Simulation summary

Formula; Symmetry; Case; Functional; Remark; Mean electron mass [electron masses]
HgTeCl; P1̄, #2; two-dimensional structure, 3 monolayers; r²SCAN+D3(BJ)+SOC; -; 0.22
Ru₄SbAs₃S₄; P1, #1; -; AK13; doubtful; 1.89
Cd₄HgSeTe₄; P1, #1; -; DFT-r2SCAN; -; 0.07
CaZnAs; C2/m, #12; -; DFT-PBEsol; -; 0.37